crystal; system; method; remark; result
gas-phase dissociative electron attachment e⁻ + Ga(SMe)3 → Ga(SMe)2⁻ + SMe; -; ωB97M-V//ωB97X-D3(BJ); not checked against measurements; thermochemical threshold energy at 0 K 1.06 eV
Mo_Ti substitutional defect in amorphous TiB2; arithmetic mean over sites; PBEsol on r2SCAN geometries; "not checked against measurements; a learned potential made the glass; sites were chosen for an easy hop of the host's atom"; barrier to hop into a neighbouring Ti vacancy 2.43 eV
non-crystalline Ga2O3; "O atom (bonded to 3 Ga; 3.47 Å from the defect) at an O vacancy holding two H (charge +2; as one H on metal and a hydroxyl; the missing O was bonded to 4 Ga; nearest metals Ga at 1.8 Å, Ga at 2.1 Å, Ga at 2.2 Å, Ga at 2.4 Å and Ga at 3.3 Å)"; r2SCAN; "not checked against measurements; a learned potential made the glass; without the cell's charged background, about 0.2 eV higher per unit of positive charge; with the core hole its sign may differ"; "initial-state O 1s binding-energy shift (relative to its element's mean in the defect-free film) -0.02 eV; initial-state O 1s binding-energy shift (relative to the same atom without the defect) 0.08 eV"
product complex of the gas-phase ligand exchange TaCl5 + Al(N(CH3)2)3 → Ta(N(CH3)2)Cl4 + Al(N(CH3)2)2Cl; in the singlet electronic state; ωB97M-V//ωB97X-D3(BJ); not checked against measurements; enthalpy at 298 K relative to the separated reactants -233.4 kJ/mol